{"compound": "TaMoCo2", "space_group": "Cmmm, #65", "method": "GGA-PBE", "Voigt–Reuss–Hill shear modulus [GPa]": 76.46, "polycrystalline Young's modulus (Hill) [GPa]": 207.5, "Voigt-Reuss-Hill Poisson ratio ν_VRH": 0.357, "speed of sound (longitudinal, polycrystalline) [km/s]": 5.326, "vt (polycrystal) [km/s]": 2.512, "elastic-constant Debye temperature TD [K]": 353.2}
{"compound": "Ba2ScTaO6", "space_group": "P4/mmm, #123", "method": "SevenNet-0 (machine-learned potential)", "Voigt–Reuss–Hill shear modulus [GPa]": 87.02, "polycrystalline Young's modulus (Hill) [GPa]": 216.2, "elastic stiffness constant C11 [GPa]": 284.5, "elastic stiffness constant C12 [GPa]": 86.48, "elastic stiffness constant C13 [GPa]": 77.42, "elastic stiffness constant C33 [GPa]": 216.6}
{"compound": "Pb3SnSeTe3", "space_group": "P4/mmm, #123", "method": "SCAN", "Voigt–Reuss–Hill shear modulus [GPa]": 27.41, "polycrystalline Young's modulus (Hill) [GPa]": 68.63, "elastic stiffness constant C11 [GPa]": 81.95, "elastic stiffness constant C12 [GPa]": 49.83, "elastic stiffness constant C13 [GPa]": 7.88, "elastic stiffness constant C33 [GPa]": 119.8}
{"compound": "Sr4Al2TaNbO12", "space_group": "I4/mmm, #139", "method": "r2SCAN+rVV10", "Voigt–Reuss–Hill shear modulus [GPa]": 124.2, "polycrystalline Young's modulus (Hill) [GPa]": 305.4, "elastic stiffness constant C11 [GPa]": 369.1, "elastic stiffness constant C12 [GPa]": 115.9, "elastic stiffness constant C13 [GPa]": 106.1}
{"compound": "BaZrNi10", "space_group": "P6/mmm, #191", "method": "PET-OMat-S (machine-learned potential)", "Voigt–Reuss–Hill shear modulus [GPa]": 57.31, "polycrystalline Young's modulus (Hill) [GPa]": 151.1, "elastic stiffness constant C11 [GPa]": 203.5, "elastic stiffness constant C12 [GPa]": 109.5, "elastic stiffness constant C13 [GPa]": 92.53, "elastic stiffness constant C33 [GPa]": 253.2}
{"compound": "LaTaO4", "space_group": "P2/c, #13", "method": "MACE-MPA-0 (machine-learned potential)", "Voigt–Reuss–Hill shear modulus [GPa]": 57.65, "polycrystalline Young's modulus (Hill) [GPa]": 151.3, "Voigt-Reuss-Hill Poisson ratio ν_VRH": 0.312, "speed of sound (longitudinal, polycrystalline) [km/s]": 5.287, "vt (polycrystal) [km/s]": 2.764, "elastic-constant Debye temperature TD [K]": 381.2}
{"compound": "ordered In0.5Ga0.5Te", "space_group": "P4/mmm, #123", "method": "PET-MAD-S 1.6 (machine-learned potential)", "Voigt–Reuss–Hill shear modulus [GPa]": 21.62, "polycrystalline Young's modulus (Hill) [GPa]": 55.48, "elastic stiffness constant C11 [GPa]": 70.20, "elastic stiffness constant C12 [GPa]": 34.92, "elastic stiffness constant C13 [GPa]": 22.94, "elastic stiffness constant C33 [GPa]": 82.06}
{"compound": "ordered In0.8Ga0.2Sb", "space_group": "Imm2, #44", "method": "PET-OMAD-S (machine-learned potential)", "Voigt–Reuss–Hill shear modulus [GPa]": 20.47, "polycrystalline Young's modulus (Hill) [GPa]": 52.70, "Voigt-Reuss-Hill Poisson ratio ν_VRH": 0.287, "Vickers hardness (empirical model) [GPa]": 3.091, "speed of sound (longitudinal, polycrystalline) [km/s]": 3.478, "vt (polycrystal) [km/s]": 1.900}